Crystal & System & Functional & Remark & Minimum energy thermochemically required for the reaction at 0 K [eV] \\
\hline
gas-phase dissociative electron attachment e⁻ + Mo(MeCp)(CO)2(NO) → Mo(CO)2(NO)⁻ + MeCp & - & ωB97M-V//ωB97X-D3(BJ) & not checked against measurements & 3.52 \\
dissociative electron ionisation of an isolated CH2I2 molecule giving neutral CHI2, H⁺ and 2 outgoing electrons & - & r²SCAN-D4//ωB97X-D3(BJ) & - & 17.46 \\
the gas-phase dissociative ionization e⁻ + Cu(acac)(PF3) → Cu(PF3)⁺ + acac + 2 e⁻ & acac: acetylacetonato & B2GP-PLYP-D3(BJ)//ωB97X-D3(BJ) & not checked against measurements & 11.20 \\
gas-phase dissociative ionization e⁻ + GaH2(OSiMe3) → GaH(OSiMe3) + H⁺ + 2 e⁻ & - & r²SCAN-D4//ωB97X-D3(BJ) & not checked against measurements & 16.81 \\
gas-phase ion-pair formation e⁻ + n-C6H14 → CH3CH2CH2CH2CH2⁺ (rearranged) + CH3⁻ + e⁻ & parent molecule: hexane & r²SCAN-D4//ωB97X-D3(BJ) & not checked against measurements & 10.49 \\
gas-phase dissociative ionization e⁻ + BF3(thf) → BF3⁺ + THF + 2 e⁻ & thf: tetrahydrofuran & PBE0-D3(BJ)//ωB97X-D3(BJ) & not checked against measurements & 15.73 \\
dissociative electron ionisation of an isolated Si2H3 molecule giving neutral SiHSiH, H⁺ and 2 outgoing electrons & parent molecule: disilenyl radical & r²SCAN-D4//ωB97X-D3(BJ) & not checked against measurements & 15.87 \\
gas-phase dissociative electron attachment e⁻ + GaCl2(Me-amd) → GaCl(Me-amd) + Cl⁻ & Me-amd: N,N'-dimethylacetamidinato & PBE0-D3(BJ)//ωB97X-D3(BJ) & not checked against measurements & 0.94 \\